| crystal | system | functional | remark | result |
|---|---|---|---|---|
| clean TiN (100) facet | reaction [C2H6N]* + Mo(CO)6 → [C2H6N]Mo(CO)5* + CO at a full inhibitor layer of bis(dimethylamino)dimethylsilane (bound by SiMe2(NMe2)2 → SiC4H12N* + C2H6N*; 1.1 per nm²), supercell area of 1.78 nm² | r2SCAN+rVV10 | not checked against measurements; an unconfirmed saddle | ΔE‡ relative to the separated reactants 1.35 eV; energy barrier with respect to the adsorbed state 2.11 eV |
| bare Cu(111) | reaction Ru(chd)(CO)3 → Ru(chd)(CO)2* + CO* (Ru(chd)(CO)3 = tricarbonyl(1,3-cyclohexadiene)ruthenium) at a full inhibitor layer of butanethiol (bound by BuSH → C4H9S* + ½ H2; 6.1 per nm²), 1.48 nm² cell | optB88-vdW//r2SCAN+rVV10 | not checked against measurements; a surface atom is drawn up, over an unknown barrier; from a constrained structure, not a true saddle | ΔE‡ relative to the separated reactants 3.76 eV; energy barrier with respect to the adsorbed state 4.29 eV; change in transition-state energy on inhibition, inhibited minus uninhibited, most favourable site on each surface 4.25 eV |